Computed values

| formula | symmetry | system | theory | remark | result |
|---|---|---|---|---|---|
| GaAs(110), outermost Ga atoms each bonded to one OH, outermost As atoms each bonded to one H | - | reaction O-H* + HfCl4 → O-HfCl3* + HCl (first ligand exchange), 1.35 nm² supercell | r2SCAN+rVV10 | - | zero-point correction to Ea from the adsorbed state -0.14 eV; difference in zero-point energy between the transition state and the separated reactants -0.08 eV; ΔE_ZPE of adsorption, prior to reaction 0.06 eV; ZPE correction to the reaction energy, separated reactants → separated products -0.08 eV |
| isolated slab with 8 metal-atom layers built from bulk P42/nmc HfO2 in the (112) orientation | - | planes indexed in a 3.6 × 3.6 × 5.2 Å lattice, strained by -3% along both in-plane axes, bare surfaces | PBEsol on r2SCAN+rVV10 geometries | not checked against measurements | total energy of the uncleaved crystal at matching strain relative to that of undeformed monoclinic bulk (space group P21/c) 196.3 meV per cation |
| LaPd2Si2 | I4/mmm | r2SCAN structure | GGA-PBEsol | - | ⟨vF⟩ 6.26 ×10⁵ m/s |
| RhSi | P213 | Si_Rh–V_Rh defect complex | r²SCAN | this method missed its lab check on diffusion in compounds; a lower path may exist | barrier height for migration 2.75 eV; activation energy for diffusion (formation + migration), stoichiometric crystal at 300 °C 7.74 eV |
| Ga(iPr)3 adsorbed on bare Cu(111) | - | non-dissociative adsorption, θ = 0.67 nm⁻² | rev-vdW-DF2 | at best metastable, as a reacted form is lower in r2SCAN+rVV10 | min. d(Ga–Cu), adsorbate Ga to surface Cu 2.84 angstrom |
| reaction ZrF2Cl⁺(g) → ZrFCl(g) + F⁺(g) | - | - | ωB97M-V//ωB97X-D3(BJ) | not checked against measurements | energy of dissociation at 0 K 16.42 eV |
| (110) surface of molybdenum with a 2×1 superstructure of oxygen in threefold hollows at half-monolayer coverage | - | surface Mo atom (bonded to O and 10 Mo, and to 2 O of the adsorbate; 1.1 Å below the adsorbate-free surface's top heavy atom) beside reacted acetylacetone (enol) (split into C5H7O2 (on Mo) and H (on Mo)), at a coverage of 0.89/nm² | RPBE ΔSCF on r2SCAN+rVV10 geometries | its lab check passed, but had no case like this; other products may be lower | Mo 3d5/2 XPS peak position on a Fermi-referenced binding-energy scale calibrated with one measured line 228.37 eV; Mo 3d5/2 BE shift from the substrate signal 0.47 eV |
| MoSi2 | - | [1-11]-oriented step edge on the (110) face, C11b structure, unreconstructed, one layer high, from the vicinal (2 1 -1) surface with terraces 5.9 Å wide, second lowest-energy edge termination in PBEsol at midway chemical potentials, whose least coordinated atom is Si with 5 neighbours, with 1 more Si atom per period than the crystal and its terraces would have, for the Mo atom with 8 neighbours within 3.13 Å | GGA-PBEsol | - | outward relaxation perpendicular to the vicinal surface relative to the bulk-terminated position -0.13 angstrom; mean bond strain with respect to the bulk crystal -1.4 %; centre of gravity of the occupied d states referenced to the Fermi energy -2.38 eV |
| a-In–Ga–Zn–O with cation ratio In:Ga:Zn = 2:1:1 | - | O atom (bonded to 2 In and 2 Zn; 3.09 Å from the defect) at an O vacancy holding one H (charge -1; as H on metal; the missing O was bonded to 2 In and 2 Zn; nearest metals Zn at 1.5 Å, In at 2.1 Å, In at 2.2 Å, Zn at 2.4 Å and In at 3.4 Å) | LAK on r2SCAN geometries | such values missed their lab check; a learned potential made the glass; it may ionize in a larger cell; metals trap two of the electrons, and in HSE06 such forms are almost never as stable as charge +1 | ¹⁷O quadrupolar coupling constant C_Q -2.07 MHz |
| the gas-phase dissociative electron attachment e⁻ + GaMe2(OEt) → GaMe(OEt)⁻ + CH3 | - | - | CCSD(T)//ωB97X-D3(BJ) | not checked against measurements | thermochemical threshold Eth(0 K) 1.72 eV |
| bare NiSi(010) slab cut from the Pnma cell with b as its shortest edge | - | reaction HfCl4 → HfCl3* + Cl* (with further changes of bonds), 10 Pa gas pressure, 1.13 nm² cell | transition-state theory on optB88-vdW//r2SCAN+rVV10 | r2SCAN+rVV10 missed its lab check on sticking probabilities; includes a rearrangement of the surface; other bonds change too; the product can fall back, so it assumes a further step that takes 1 s; the product is barely a minimum; the slab has a lower form | log10 of the net rate per site in s⁻¹ at 150 °C, for this reaction in the absence of competing ones -3.1; log10 of the net rate per site in s⁻¹ at 250 °C, for this reaction in the absence of competing ones -2.4; log10 of the net rate per site in s⁻¹ at 350 °C, for this reaction in the absence of competing ones -3.6; log10 of the net rate per site in s⁻¹ at 450 °C, for this reaction in the absence of competing ones -4.9 |
| amorphous SiBCN with 8% H (modelled as Si28B24N54C8H10) | - | one He atom, at one cell's lowest site, centred 3 Å from the nearest atom of the undisturbed glass, closest contact He to H 3.01 Å, at rest | r2SCAN+rVV10 | the glass is a bond-switching model | atoms-in-molecules (AIM) charge on helium -0.01 e; max. glass-atom displacement 0.01 angstrom; deformation energy of the glass 0.00 eV |